formula  system  method  min. d(Hf–Pd), adsorbate Hf to surface Pd [Å]
Pd(111) with adsorbed HfCl4 and no other surface species or termination layer  molecular adsorbate, areal density 0.95 nm⁻²  rev-vdW-DF2  2.80